Simulation summary

| formula | space group | functional | energy of mixing from CsNaCd2Sb2 and CsNaMg2Sb2 in the P-3m1 structure [meV/atom] |
|---|---|---|---|
| CsNaMgCdSb2 | Cm | GGA-PBEsol | 1.688 |